Computed values

HSE06 run on •N≡Si2Al dangling bond with the N replaced by Se, near the interface of Si3N4 on polar-face Al0.25Ga0.75N, 1.1 Å into the amorphous Si3N4 from interface 1, the metal face, (0001), of Al0.25Ga0.75N against Si3N4 (remark: one site in one model; this method missed its lab check) finished: 14N isotropic hyperfine interaction at the main spin-bearing atom, charge state +1 = 17.5 MHz
HSE06 run on a Ga vacancy with added 3 H near the interface of Al2O3 on GaN(0001), 0.8 Å into the GaN from interface 1, the Ga face, (0001), of GaN against Al2O3 (remark: one site in one model; the defect moves or rebonds away from this site; this method missed its lab check) finished: 14N isotropic hyperfine interaction at the main spin-bearing atom, charge state +4 = 24.6 MHz